DFT results

| compound | system | functional | remark | result |
|---|---|---|---|---|
| gaseous HfCl3(NC4H8) | name: trichloro(pyrrolidino)hafnium | PBE0-D3(BJ)//ωB97X-D3(BJ) | not checked against measurements | vertical IP 8.81 eV; adiabatic ionisation potential (AIP) 8.09 eV; adiabatic electron affinity (EA_a) 0.57 eV; vertical electron detachment energy of the anion 1.65 eV |
| gaseous NbF5(NH3) | name: amminepentafluoroniobium | PBE0-D3(BJ)//ωB97X-D3(BJ) | not checked against measurements | vertical IP 12.99 eV; adiabatic ionization energy (cation is a weakly bound complex of fragments) 10.40 eV; electron affinity (vertical) 0.57 eV; adiabatic electron affinity (EA_a) 1.23 eV; vertical electron detachment energy of the anion 1.93 eV |
| gaseous W(CO)2(N2) | name: dicarbonyl(dinitrogen)tungsten | PBE0-D3(BJ)//ωB97X-D3(BJ) | not checked against measurements | vertical IP 7.76 eV; adiabatic ionisation potential (AIP) 7.70 eV; electron affinity (vertical) 1.71 eV; adiabatic electron affinity (EA_a) 1.78 eV; vertical electron detachment energy of the anion 1.83 eV |
| gaseous TeH(OEt) | name: ethoxohydridotellurium | ωB97M-V//ωB97X-D3(BJ) | not checked against measurements | vertical IP 8.55 eV; adiabatic ionisation potential (AIP) 8.21 eV; adiabatic electron affinity (EA_a) 0.74 eV; vertical electron detachment energy of the anion 1.75 eV |
| gaseous ZnPh | name: phenylzinc | r²SCAN-D4//ωB97X-D3(BJ) | not checked against measurements | vertical IP 7.32 eV; adiabatic ionisation potential (AIP) 7.18 eV; electron affinity (vertical) 0.95 eV; adiabatic electron affinity (EA_a) 1.07 eV; vertical electron detachment energy of the anion 1.23 eV |
| gaseous AlH2(vinyl) | name: dihydrido(vinyl)aluminium | r²SCAN-D4//ωB97X-D3(BJ) | not checked against measurements | vertical IP 10.06 eV; adiabatic ionisation potential (AIP) 9.12 eV; adiabatic electron affinity (EA_a) 0.53 eV; vertical electron detachment energy of the anion 1.08 eV |
| gaseous Al(OiPr)3 | name: triisopropoxoaluminium | r²SCAN-D4//ωB97X-D3(BJ) | not checked against measurements | vertical IP 8.88 eV; adiabatic ionisation potential (AIP) 8.71 eV; adiabatic electron affinity (EA_a) 0.33 eV; vertical electron detachment energy of the anion 1.63 eV |
| gaseous GeH(CF3) | name: hydrido(trifluoromethyl)germanium | PBE0-D3(BJ)//ωB97X-D3(BJ) | not checked against measurements | vertical IP 9.88 eV; adiabatic ionisation potential (AIP) 9.28 eV; electron affinity (vertical) 1.65 eV; adiabatic electron affinity (EA_a) 1.76 eV; vertical electron detachment energy of the anion 1.85 eV |